Calculated properties

We ran HSE06-D3//r²SCAN+rVV10 on SiH3(NMe2) adsorbed on α-cristobalite SiO2(101) with 4.9 OCH3 per nm² (coverage 0.61 per nm², intact) (remark: not checked against measurements; at best metastable, as a reacted form is lower in r2SCAN+rVV10) and found that its E_ads (negative for stable adsorption) is -0.46 eV.
We ran HSE06 on r²SCAN geometries on an O atom (bonded to 4 In at 2.15 to 2.23 Å) in amorphous In-Zn mixed oxide with a molar In-to-Zn ratio of 5:1 (defect-free, quenched sample 3) (remark: such values missed their lab check; a learned potential made the glass) and found that its ¹⁷O quadrupolar coupling constant C_Q is -2.88 MHz.
We ran LAK ΔSCF on r²SCAN geometries on a hydroxyl's O at interstitial H (charge +1) in amorphous indium gallium zinc oxide with an atomic ratio of In:Ga:Zn = 2:2:1 (remark: a learned potential made the glass; without the cell's charged background, about 0.2 eV higher per unit of positive charge; some sites include a lasting rearrangement of the glass) and found that its mean O 1s core-level binding-energy shift over 33 sites (relative to the O mean in the defect-free film) is 1.50 eV, its O 1s binding energy minus its mean over O atoms in the defect-free film, lowest of 33 sites is 0.42 eV and its O 1s chemical shift with respect to the average O 1s binding energy in the defect-free film, highest of 33 sites is 2.38 eV.
We ran r²SCAN+rVV10 on the reaction Si-H* + WF6 → Si-WF5* + HF (ligand exchange on a hydrogen-ended surface) on 4H-SiC(0001), with one H on each top Si atom (0.98 nm² cell) (remark: on the hexagonally stacked one of this polytype's two terraces; so low a frequency is only rough) and found that its TS imaginary frequency (lower bound) is 105 cm-1.
When the aqueous Y(OH)2(H2O)-OY(OH)2(H2O) + HF + H3O⁺ reaction (Y–O cleavage, Y2O3 cluster model) (3 further explicit waters, etchant at 1 mol/L, its parts already together, a path on which the metal first binds the new group) is calculated with ωB97M-V/C-PCM//B3LYP-D4 (remark: this method missed its lab check; the metal has fewer neighbors than in many solids, so may react far more easily than its film; the metal may hold too few waters; ωB97M-V's barriers on metals are below measured ones; forms with a further bridge, which can be much lower, were left out), the ΔG‡ at 25 °C (maximum rise in G from the reactants or any prior minimum) is 55.3 kJ mol⁻¹ and the log10 of the Eyring rate constant per bond (s⁻¹) at 25 °C and 1 M preassociated etchant is 3.1.
We ran HSE06 on a defect pair of Cd on the Ga site and Cd on the Ga site in GaN (gallium nitride) (in its lowest form at each charge) (remark: not checked against measurements) and found that its algebraically smallest eigenvalue of P_ij, the elastic dipole tensor, in the -1 charge state with E_F at the valence-band edge (positive if the crystal expands) is 17.2 eV, its P_2 (principal elastic dipole components ordered P_1 ≤ P_2 ≤ P_3, positive = expansive), q = -1, E_F = E_VBM is 22.2 eV and its elastic dipole tensor, max. principal value (q = -1, E_F at VBM, > 0 for expansion) is 23.7 eV.
We ran r²SCAN+rVV10//rev-vdW-DF2 on the reaction hfac* → CHC(CF3)O* + CF3CO* on Rh(100) (hfac: hexafluoroacetylacetonate) (remark: the same calculation in rev-vdW-DF2 missed its lab check) and found that its barrier height from the adsorbed reactant to the transition state is 0.58 eV.
When a normally bonded Si-Si pair close to the interface in SiO2-on-Si(001) model 2 (1.9 Å into the Si from interface 1, total charge 0, reaction: Si-Si + HF → Si-F + H-Si) is calculated with r²SCAN (remark: one path at one site in one model; an end point may not be fully relaxed; the reactants have a lower arrangement; not checked against measurements), the relative energy of the initial state (zero: separated neutral site and HF gas molecule) is -0.11 eV.
We ran HSE06 on r²SCAN geometries on a Ga atom (bonded to 4 O at 1.80 to 1.89 Å) (the higher in coupling of 2 such) in amorphous indium gallium zinc oxide with an atomic ratio of In:Ga:Zn = 1:2:1 (defect-free, quenched sample 5) (remark: such values missed their lab check; a learned potential made the glass) and found that its ⁷¹Ga C_Q is 18.2 MHz.
When a shorted capacitor of tetragonal (P4mm) KNbO3 (001) between Fe(001) electrodes (17 cation planes thick, ending in NbO2, bcc Fe strained to fit the film, abrupt single-domain model) is calculated with LDA on r²SCAN+rVV10 geometries (remark: not checked against measurements; sensitive to the k-mesh; carriers spilled into the film in r2SCAN+rVV10, so barriers and fields reflect a pinned band edge, not the interface), the out-of-plane electric field in the film (negative when opposite to the polarization) is -1.9 MV/cm.
When the gas-phase ligand exchange Pt(CH3)3Cp + Si2H6 → PtH(CH3)2Cp + CH3SiH2SiH3 is calculated with ωB97X-D3(BJ), the interatomic distance R(Pt-H) of the newly created bond in the first product is 1.54 Å, the Mayer bond order between the newly bonded Pt and H atoms in the first product is 0.86, the Hirshfeld atomic charge of platinum in product 1 is 0.42 e, the r_Si–C (new bond in product 2) is 1.88 Å, the Mayer bond order of the new Si-C bond in the second product is 1.11 and the Hirshfeld partial charge on Si at the reaction center of the second product is 0.23 e.
We ran binary-encounter-Bethe (BEB) theory on Hartree-Fock orbitals with an ωB97M-V threshold on gaseous RhCl(OH) (name: chloro(hydroxo)rhodium) (remark: not checked against measurements) and found that its total EI cross section (12 eV) is 0.142 Å² and its total EI cross section (15 eV) is 1.18 Å².
We ran ωB97M-V/C-PCM//B3LYP-D4 on acidic Si–O hydrolysis (cluster: Si(OH)3-OSi(OH)2F, model for: SiO2, etchant: aq. H3O⁺) (3 further explicit waters, etchant at 1 mol/L, associative path) (remark: this method missed its lab check; probably too high, as the hydronium must stay beside the bond) and found that its free energy of the pre-reaction complex with respect to the isolated reactants at 25 °C is 38.3 kJ mol⁻¹, its Gibbs energy of activation for TS1 measured from the separated reactants (Si-O formation and H transfer, 25 °C) is 61.2 kJ mol⁻¹, its Gibbs free energy at 25 °C of adduct intermediate Int1 referenced to the infinitely separated reactants is 59.4 kJ mol⁻¹, its ΔG(TS2, 2 H transfers) vs. separated reactants at 25 °C is 86.3 kJ mol⁻¹, its Gibbs free energy of the second intermediate (adduct) relative to the separated reactants at 25 °C is 83.8 kJ mol⁻¹ and its ΔG_PC relative to isolated reactants (T = 25 °C) is 55.2 kJ mol⁻¹.
We ran HSE06 on substitutional Ti in cubic C (carbon) (Fd-3m) (net spin 1 μB at charge +1 and 0 μB at charge 0) and found that its offset ΔQ of the potential energy curve minima for charge states +1 and 0 is 0.67 amu^½ Å and its maximum atomic displacement between charge states +1 and 0 is 0.11 Å.
When the band of the antisymmetric Si-C stretch of CH3 bonded to Si (mixed with the rock of CH3 bonded to Si; 2 modes per cell) at the reacting site after the step SiMe3(NMe2) → SiMe3* + NMe2* on clean (100) face of silicon with p(2×2)-ordered buckled dimers (1.2 nm² cell) is calculated with r²SCAN+rVV10 (remark: the product may have lower forms), the bond length averaged over the stretching bonds is 1.875 Å, the Cartesian force constant of the bonded pair projected onto the bond axis is 13.9 eV/Å² and the portion of the band attributable to the stated motion is 53 %.
When the solute Mn on the (110) surface of W (Im-3m) (unreconstructed, with the step along [1-11], on the vicinal (5 4 -1) surface with terraces 11.6 Å wide, one Mn per 8.2 Å of step, with Mn in place of a top-layer W atom at the step's foot) is calculated with GGA-PBEsol, the local magnetic moment on Mn is 1.6 μ_B.
We ran rev-vdW-DF2//r²SCAN+rVV10 on the etch step (*Ge)GeF3 + HF(g) + HF(g) → *GeH + GeF4(g) + HF(g) (HF breaking the last Ge-Ge back bond, with a second HF as the proton's relay; once the site has reacted with 2 HF) on slab of Ge(111) whose top-layer atoms are each capped with one H (1.25 nm² cell) (remark: not checked against measurements; a better way to the gas may need less; may include the relief of strain in an etched pit; other bonds change too; the product probably lies well above its usual form) and found that its energy required to desorb both gaseous products is 0.43 eV.
We ran HSE06 on Ni on the Hf site in zircon-type hafnium silicate (charge -1, spin 3/2, about Cs symmetry, nucleus: Ni with 6 O at 1.99 to 2.13 Å, part of the defect and with the most spin) (remark: transition-metal guests' couplings missed their lab check; the orbital term is left out, and may be large) and found that its axial nickel-61 hyperfine coupling constant b (convention A∥ = a + 2b) is 15.0 MHz.
When the band of the bend of OH bonded to two Al (the 3rd highest in wavenumber of 4 such; one mode per cell) at the reacting site after the step O-SiMe3* + AlMe3 → O-AlMe2* + SiMe4 (earlier: SiMe3(NMe2) binds at O-H and loses NMe2 as HNMe2) on hydroxylated alpha-Al2O3 (0001) carrying 15.3 × 10¹⁴ bridging OH/cm² (1.4 nm² cell) is calculated with GGA-PBEsol (remark: such values missed their lab check in r2SCAN+rVV10; the product may have lower forms; less sure, as it couples to atoms that were held), the ω_harm is 781 cm-1.
We ran r²SCAN on HSE06 geometries on Ti on Hf's site in HfO2 (Pca21) (charge +1, spin 1/2, about C1 symmetry, nucleus: O with 2 Hf at 2.13 to 2.26 Å, 1 Ti at 2.14 Å and 1 O at 2.29 Å, with the most spin) (remark: a lower, rearranged state exists; the electron may be partly the host's own; in a test radical the isotropic part was over 25% off the all-electron value) and found that its isotropic hyperfine interaction with the oxygen-17 nucleus is -82.9 MHz and its anisotropic part b of the ¹⁷O hyperfine interaction (A∥ = a_iso + 2b) is -84.2 MHz.
When a surface O atom (bonded to 2 Ga; accepting an H bond from N; 1.8 Å below the adsorbate-free surface's top heavy atom; one of 2 alike) beside reacted Hf(NMe2)4 (turned into C8H26HfN4 (with H2 from the slab, on O)) on hydroxylated β-Ga2O3(010) at a terminal OH coverage of 5.8 nm⁻² and a bridging OH coverage of 5.8 nm⁻² (coverage 0.73 per nm²) is calculated with r²SCAN on r²SCAN+rVV10 geometries (remark: other products may be lower), the O Bader charge (ground state) is -1.27 e and the Bader atomic charge q(O) in the core-hole final state, hole charge counted is -0.77 e.
We ran CCSD(T)//ωB97X-D3(BJ) on the gas-phase dissociative ionization e⁻ + AlMe2(NC4H8) → AlMe(NC4H8) + CH3⁺ + 2 e⁻ (ligand: pyrrolidino) (remark: not checked against measurements) and found that its thermochemical threshold at 0 K is 13.38 eV.
We ran B2GP-PLYP-D3(BJ)//ωB97X-D3(BJ) on gaseous MnCp(CO)(NH3) (name: ammine(carbonyl)(cyclopentadienyl)manganese) (remark: a ground state's spin is unsure; spin-contaminated) and found that its ΔE_el(triplet → quintet) is 0.04 eV.
We ran r²SCAN on interfacial B in the Ir(111)/N-TaN(0001) coincidence interface (N-terminated TaN, WC structure type) (substituting on the most compressed Ir site, one solute atom per 1.02 nm², matched at 16:13 surface cells, rotated by 13.9°, TaN strained by 2.7% and 2.7%) (remark: not checked against measurements; an idealized interface, with no sites tried inside the TaN; the solute relaxes over 1 Å off that site) and found that its impurity segregation energy, bulk Ir interstitial site as zero (negative = exothermic segregation) is -0.83 eV.